Compound & Symmetry & Case & Theory & Remark & Mean electron effective mass [m_e] \\
\hline
β-quartz GeO2 & P6222 & - & mBJ & - & 0.47 \\
SnSiO4 & P2 & under uniaxial strain of +1% in the [010] direction & PBEsol+D3 & - & 0.46 \\
SrGeTeS6 & P312 & - & r²SCAN & - & 0.29 \\
RbLiH2 & P4/mmm & - & GGA-PBE & - & 0.59 \\
LaFeAl2O6 & I-42m & - & r²SCAN & not the ground state & 2.18 \\
Mg5Zn2O7 & C2/m & under biaxial strain of +1.5% in the (100) plane & GGA-PBE & - & 0.29 \\
Sn3GeO4 & P21 & - & rev-vdW-DF2 & - & 0.39 \\
Cu2InAlO4 & C2/m & +1% biaxial strain parallel to (010), zero out-of-plane strain & GGA-PBEsol & - & 0.49 \\
Pb2NiWO6 & Fm-3m & - & GGA-PBEsol & doubtful & 0.69 \\
Sb2Ge3O9 & - & 2D form, uniaxial strain εyy = +1%, y in-plane and ⊥ shortest lattice vector & r²SCAN & - & 5.28 \\
YNbO4 & P-4m2 & pressure: 3 GPa & GGA-PBEsol & doubtful & 0.60 \\
SnGeS2 & Cc & - & vdW-DF-C09 & - & 0.21 \\